Simulation summary

Calculations on Zr incorporated on the Ca sublattice in Ca6Ag16N in Im-3m (1-in-12 replacement) with GGA-PBEsol yield a N(E) within ~0.4 eV of E_F of 0.416 states/eV per atom. Calculations on In substituting for Al in MoCo3Al2 in P4/mmm (12.5% In) with r²SCAN yield a N(E) within ~0.4 eV of E_F of 0.555 states/eV per atom. Calculations on CaPd12 in P6/mmm with optB86b-vdW yield a N(E) within ~0.4 eV of E_F of 1.436 states/eV per atom. Calculations on Pt incorporated on the Co sublattice (site 5 of 5) in Ru4Rh3Co5 in P3m1 (6.67% Pt doping) with r²SCAN yield a N(E) within ~0.4 eV of E_F of 1.030 states/eV per atom, a spin polarization near the Fermi level of -7.27 %, a net magnetic moment of the simulation cell (spin only) of 27.84 Bohr magnetons and a highest spin moment of any atom of 1.999 Bohr magnetons. Calculations on Sc incorporated on the Ca sublattice (18-fold site) in Ca3Au9Sn2 in C2/m (1-in-6 replacement) with r²SCAN+D3(BJ) yield a N(E) within ~0.4 eV of E_F of 0.371 states/eV per atom. Calculations on a neutral native La interstitial in La2NiAg in P21/m (periodic cell with 32 atoms) with r²SCAN yield a N(E) within ~0.4 eV of E_F of 0.839 states/eV per atom. Calculations on S incorporated on the N sublattice in Ti2ZnN MAX phase (1-in-8 replacement) with HISS yield a N(E) within ~0.4 eV of E_F of 0.379 states/eV per atom. Calculations on a neutral Ta monovacancy (15-fold site) in Ta4IrC2 in P21/m (periodic cell with 28 atoms) with GGA-PBEsol yield a N(E) within ~0.4 eV of E_F of 0.469 states/eV per atom. Calculations on Bi substituting for Si (next to 1 Ir, 4 Ni and 4 Pd) in IrPdNi2Si2 in P4mm (1 in 8) with HSE yield a N(E) within ~0.4 eV of E_F of 0.229 states/eV per atom. With HSE, we obtain for a neutral N monovacancy (site 4 of 4) in Ga3Al3N4As2 in P3m1 (periodic cell with 36 atoms) a N(E) within ~0.4 eV of E_F of 0.148 states/eV per atom. With rVV10, we obtain for neutral Li at an interstitial site in VSn4S5Se5 in P3m1 (periodic cell with 45 atoms) a N(E) within ~0.4 eV of E_F of 0.325 states/eV per atom and a spin polarization near the Fermi level of 46.79 %. Calculations on Mo3Ru in Pm-3n with HSE yield a N(E) within ~0.4 eV of E_F of 0.852 states/eV per atom. Calculations on NiAu2Ga2 in P3m1 with HSE yield a N(E) within ~0.4 eV of E_F of 0.318 states/eV per atom. With GGA-PBEsol, we obtain for Ge incorporated on the Si sublattice in Ir3Si in I4/mcm (25% Ge doping) a N(E) within ~0.4 eV of E_F of 0.593 states/eV per atom. Calculations on Zr2IrPtSi2 in Pmn21 with GGA-PBEsol yield a N(E) within ~0.4 eV of E_F of 0.486 states/eV per atom. With optB88-vdW, we obtain for a neutral Cu-on-Ag antisite defect (site 2 of 4) in Ag7Cu2 in C2/m (periodic cell with 36 atoms) a N(E) within ~0.4 eV of E_F of 0.275 states/eV per atom.